hcp Cu (P63/mmc), +1.5% biaxial strain in the (0001) plane / r²SCAN / lattice constant a 2.572 Å / lattice constant c 4.093 Å / density 9.002 g/cm³ / mean distance to the nearest neighbour 2.528 Å / shortest distance from Cu to its first shell of neighbours 2.528 Å / longest distance from Cu to its first shell of neighbours 2.572 Å; vs expt.: unstrained Cu (fcc, Fm-3m): density 8890 kg/m³